DFT results

Q: What does PBEsol give for FrRbCuAgTe2 [C2/m]?
A: The ΔEf is -0.5 eV atom⁻¹.

Q: What does LDA give for chalcopyrite CuGaS2 [I-42d]?
A: The ΔEf is -0.7 eV atom⁻¹.

Q: What does PET-OMat-S (machine-learned potential) give for D019 TiAl3?
A: The ΔEf is -0.3 eV atom⁻¹.
Measurements on TiAl3 (I4/mmm) find a formation enthalpy of -34 kcal/mol, or -0.369 eV/atom.

Q: What does r2SCAN-L give for Hf4CN3 [P-3m1]?
A: The ΔEf is -1.6 eV atom⁻¹.